Simulation summary

DFT-PBEsol gives TaMo₃ (Fm3̄m) an electronic density of states near the Fermi level (within about 0.2 eV) of 0.490 states/eV per atom and an average vF of 6.919 10⁵ m/s. DFT-HSE06 predicts that Sc4SbS4 (I4/m) has an electronic density of states near the Fermi level (within about 0.2 eV) of 0.246 states/eV per atom. DFT-r2SCAN predicts that InAl4N2As3 (R3m) (remark: without LO-TO splitting) has an ω_max(Γ) of 699 cm-1. DFT-r2SCAN gives In7NP3As3 (R3m) an average volume per atom of 25.4 Å³/atom.